Simulation summary

free pair of neutral lithium and titanium atoms, lowest state found, positive when the dipole vector (− to +) points toward Ti
functional: scalar-relativistic r2SCAN
μ at 2.2 Å separation: -2.07 D

reaction Rh(cod)Cp(g) + 1/2 CH3OH(g) → Rh(s) + cod(g) + CpH(g) + 1/2 HCHO(g), cod: 1,5-cyclooctadiene
functional: CCSD(T) with measured sublimation enthalpies
Δ$_r$H(298 K): 0.83 eV

an isolated pair of neutral He and Mg atoms, lowest electronic state found, spin-unrestricted
functional: scalar-relativistic ωB97M-V
remark: unlike r2SCAN's
net unpaired electron count at an internuclear distance of 0.1 Å: 0.00
net unpaired electron count at an internuclear distance of 0.125 Å: 0.00
net unpaired electron count at an internuclear distance of 0.15 Å: 0.00
net unpaired electron count at an internuclear distance of 0.2 Å: 0.00
net unpaired electron count at an internuclear distance of 0.4 Å: 0.00
net unpaired electron count at an internuclear distance of 0.45 Å: 0.00

gas-phase dissociation VO(OMe)2⁺ → V(OMe)2 + O⁺
functional: ωB97M-V//ωB97X-D3(BJ)
remark: not checked against measurements; unsure, as CCSD(T) disagrees
energy change on dissociation at 0 K: 11.25 eV

α-Al$_2$O$_3$ with a hydroxylated (1-102) facet carrying terminal OH at 4.1 nm⁻² and bridged OH at 4.1 nm⁻², surface Al atom (bonded to 5 O, and to Cl of the adsorbate; 1.7 Å below the adsorbate-free surface's top heavy atom; one of 2 alike) beside the adsorbed product of the step O-H* + HfCl4 → O-HfCl3* + HCl, 0.82 nm⁻² coverage
functional: r2SCAN on r2SCAN+rVV10 geometries
remark: the product may have lower forms
ground-state QTAIM charge of Al: 2.50 e
atoms-in-molecules (AIM) charge on Al with the core vacancy present and its charge counted: 2.89 e
range of initial-state Al 2p3/2 core-level shifts among like atoms (max − min): 0.11 eV

trinickel silicide (Pm-3m), $\mathrm{B_{i}}$, p(B$_2$H$_6$) = p(H$_2$) = 1 bar, assuming no compound formation
functional: RPBE on rescaled r2SCAN geometries
remark: not checked against measurements; beyond the dilute limit, so only a formal value
log₁₀ solubility of B (B/host atomic ratio) at 400 °C: -1.3
log₁₀ solubility of B (B/host atomic ratio) at 800 °C: 0.9

Ta_3 cluster on the clean m-HfO$_2$(-111) surface, most stable configuration found, no reaction with the surface
functional: r2SCAN+rVV10
remark: this method missed its lab check; rests on an intact structure that is metastable against reacting with the surface
E$_b$/n relative to isolated adatoms (positive = attractive): 2.00 eV
E$_{detach}$ (one atom to an isolated adatom): 3.46 eV

2H-WS2 (P63/mmc), Ca on W's site
functional: r2SCAN+rVV10 with HSE06 band edges
zero-phonon line for hole capture in charge state -2: 0.83 eV
Franck-Condon shift d$_{FC}$ for capture of a hole by a center of charge -2: 0.06 eV
full width at half maximum of the emission band at 300 K for hole capture at charge -2: 0.13 eV